CaGe2Y2Zn4 (space group P-3m1, #164) | r2SCAN, for the best-conducting or the mean polarisation | lowest plasmon energy for the electric field along the most conductive direction or averaged over directions 13.91 eV